{"compound": "cubic RbKHgTe", "space_group": "F-43m, No. 216", "method": "PBEsol", "remark": "without LO-TO splitting", "ω_max(Γ) [cm^-1]": 103}
{"compound": "tetragonal LiBaAlSb2", "space_group": "I-4m2, No. 119", "method": "PBEsol", "remark": "without LO-TO splitting", "ω_max(Γ) [cm^-1]": 340}
{"compound": "cubic V2MoRe", "space_group": "F-43m, No. 216", "system": "lattice parameters set to V2MoCr values", "method": "MACE-MPA-0 (machine-learned potential)", "remark": "without LO-TO splitting", "ω_max(Γ) [cm^-1]": 326}
{"compound": "monoclinic Nb6C2ON3", "space_group": "Cm, No. 8", "system": "+1.2% (001) biaxial strain", "method": "SevenNet-l3i5 (machine-learned potential)", "remark": "without LO-TO splitting", "ω_max(Γ) [cm^-1]": 676}
{"compound": "tetragonal Nb8Ag", "space_group": "I4/mmm, No. 139", "system": "+1% biaxial strain parallel to (001), zero out-of-plane strain", "method": "PBEsol", "remark": "without LO-TO splitting", "ω_max(Γ) [cm^-1]": 220}
{"compound": "Ga3AlPAs3", "space_group": "Pmm2", "method": "r2SCAN", "remark": "without LO-TO splitting", "ω_max(Γ) [cm^-1]": 418}
{"compound": "Zr2GaSb3", "space_group": "P-4m2", "system": "+2.4% shear strain between [100] and [001]", "method": "SevenNet-0 (machine-learned potential)", "remark": "without LO-TO splitting", "ω_max(Γ) [cm^-1]": 171}
{"compound": "tetragonal Hf3ScTi4As4", "space_group": "I4mm, No. 107", "method": "MACE-MPA-0 (machine-learned potential)", "remark": "without LO-TO splitting", "ω_max(Γ) [cm^-1]": 293}
{"compound": "orthorhombic Ba2SnGe", "space_group": "Amm2, No. 38", "method": "MACE-MPA-0 (machine-learned potential)", "remark": "without LO-TO splitting", "ω_max(Γ) [cm^-1]": 143}
{"compound": "Pb4MgSe2Te3", "space_group": "R3m", "method": "MACE-MPA-0 (machine-learned potential)", "remark": "without LO-TO splitting", "ω_max(Γ) [cm^-1]": 204}
{"compound": "Ba2SeH2", "space_group": "I4/mmm", "system": "+1% biaxial strain in the (100) plane, other dimensions held", "method": "HISS", "remark": "without LO-TO splitting", "ω_max(Γ) [cm^-1]": 866}
{"compound": "Ni3In2Sn", "space_group": "P6/mmm", "method": "HISS", "remark": "without LO-TO splitting", "ω_max(Γ) [cm^-1]": 267}
{"compound": "tetragonal BaPbO3", "space_group": "I4/mcm", "system": "+2% biaxial strain in the (100) plane", "method": "PBEsol", "remark": "without LO-TO splitting", "ω_max(Γ) [cm^-1]": 568}
{"compound": "PbCdSnS3", "space_group": "P3m1", "method": "PBEsol", "remark": "without LO-TO splitting", "ω_max(Γ) [cm^-1]": 242}
{"compound": "orthorhombic MoIr5", "space_group": "Cmmm, No. 65", "system": "at a pressure of 12 GPa", "method": "PET-OMat-S (machine-learned potential)", "remark": "without LO-TO splitting", "ω_max(Γ) [cm^-1]": 245}
{"compound": "tetragonal Ga2Al2B3As7", "space_group": "I-4m2, No. 119", "method": "PBEsol", "remark": "without LO-TO splitting", "ω_max(Γ) [cm^-1]": 598}
{"compound": "CdGaAlSSe3", "space_group": "P1", "system": "-2% biaxial strain in the (001) plane", "method": "r2SCAN", "remark": "without LO-TO splitting", "ω_max(Γ) [cm^-1]": 422}
{"compound": "trigonal Bi2STeI2", "space_group": "P3m1, No. 156", "method": "PET-MAD-S 1.6+D3(BJ) (machine-learned potential)", "remark": "without LO-TO splitting", "ω_max(Γ) [cm^-1]": 231}
{"compound": "trigonal Cd3HgZn2Se6", "space_group": "P3m1, No. 156", "method": "r2SCAN", "remark": "without LO-TO splitting", "ω_max(Γ) [cm^-1]": 228}
{"compound": "trigonal TiPt2S2Se4", "space_group": "P3m1, No. 156", "system": "at a pressure of 2 GPa", "method": "rVV10", "remark": "without LO-TO splitting", "ω_max(Γ) [cm^-1]": 310}
{"compound": "In2Ga5As7", "space_group": "R3m", "method": "r2SCAN", "remark": "without LO-TO splitting", "ω_max(Γ) [cm^-1]": 276}
{"compound": "cubic ScCu5", "space_group": "F-43m, No. 216", "method": "HISS", "remark": "without LO-TO splitting", "ω_max(Γ) [cm^-1]": 330}
{"compound": "tetragonal Mg2HfZr7Zn2", "space_group": "I4mm, No. 107", "system": "+2% [001] uniaxial strain", "method": "r2SCAN", "remark": "without LO-TO splitting", "ω_max(Γ) [cm^-1]": 228}
{"compound": "monoclinic YSc2GaN4", "space_group": "Pm, No. 6", "system": "lattice parameters set to YIn2GaN4 values", "method": "PBEsol", "remark": "without LO-TO splitting", "ω_max(Γ) [cm^-1]": 598}